Calculated properties

At the DFT-r2SCAN level, missing O atom with 2 H atoms added, near the boundary of amorphous HfO$_{2}$ on amorphous In$_{3}$GaZn$_{2}$O$_{8}$ (2.9 Å into the amorphous In3GaZn2O8 from interface 1) (remark: one site in one model; the glass itself may hold the carrier; the passivant doesn't stay bonded at the defect; includes a wider rearrangement of the stack; the same calculation in HSE06 missed its lab check) shows a +4/+2 trap level above the valence band edge of amorphous In$_{3}$GaZn$_{2}$O$_{8}$ of 1.15 eV.

According to HISS, oxygen-vacancy–sulfur complex near the interface of an amorphous Al$_{2}$O$_{3}$ film on amorphous In$_{3}$GaZn$_{2}$O$_{8}$ (0.4 Å into the amorphous In3GaZn2O8 from interface 1) (remark: one site in one model; the glass itself may hold the carrier; includes a wider rearrangement of the stack; the same calculation in HSE06 missed its lab check) has a +2/0 trap level above the valence band edge of amorphous In$_{3}$GaZn$_{2}$O$_{8}$ of 2.56 eV.